Within DFT-r2SCAN, a boron interstitial in zinc-blende gallium phosphide (defect charge of +1) is found to have a radial distance R of the 2 nearest P atoms from B of 1.87 Å, a B–P bond-stretching force constant (2 nearest P neighbours) of 13.2 eV/Å², a minimum boron–gallium separation r_min of 1.97 Å and a radial force constant of the shortest B–Ga pair of 14.1 eV/Å².